CaLi4P2 [Cmmm] / r²SCAN+D3(BJ) / volume: 17.3 Å³/atom
MnGe3Te4 [R-3m] / PBEsol+SOC / largest spin moment on one atom: 4.179 μB / largest orbital moment on one atom, in size: 0.032 μB